{"compound": "In3N2Sb", "space_group": "P31m", "method": "SCAN", "density of states within about 0.4 eV of the Fermi level [states/eV per atom]": 0.205}
{"compound": "BAl6P2As5", "space_group": "Imm2", "system": "+1% biaxial strain in the (001) plane", "method": "DFT (PBEsol)", "hole mass (harmonic mean over directions) [m_e]": 0.280, "energy relative to the unstrained cell [meV/atom]": 1.571, "mean in-plane stress, positive in tension [GPa]": 1.207}
{"compound": "Nb11Ta", "space_group": "Cmmm", "method": "DFT (r2SCAN)", "calculated band gap [eV]": 0.00}
{"compound": "MnPd11", "space_group": "Immm", "system": "magnetic moments reversed on every other (110) plane", "method": "DFT (PBEsol)", "density [g/cm³]": 11.73, "mean distance to the nearest neighbour [Å]": 2.706}
{"compound": "Ga2Al5Sb7", "space_group": "R3m", "system": "biaxially strained by -1% in the (0001) plane", "method": "DFT (r2SCAN)", "volume [Å³ per atom]": 28.9}
{"compound": "Mg2Zn3SSe4", "space_group": "R3m", "system": "+3% biaxial strain in (10-10), no Poisson relaxation", "method": "DFT (r2SCAN)", "mean distance to the nearest neighbour [Å]": 2.487, "shortest distance from Zn to its first shell of neighbours [Å]": 2.376, "longest distance from Zn to its first shell of neighbours [Å]": 2.526}
{"compound": "ZrTa3C4", "space_group": "Pm-3m", "system": "constrained to the Ta3MoC4 lattice", "method": "DFT-LDA", "density of states within about 0.2 eV of the Fermi level [states/eV per atom]": 0.279}
{"compound": "BaHfTa2O8", "space_group": "P-3m1", "method": "DFT (PBEsol)", "hole mass (harmonic mean over directions) [m_e]": 2.951, "shear modulus (Hill average) [GPa]": 23.12, "Young's modulus (Hill average) [GPa]": 62.20, "elastic constant C11 [GPa]": 118.8, "elastic constant C12 [GPa]": 73.98}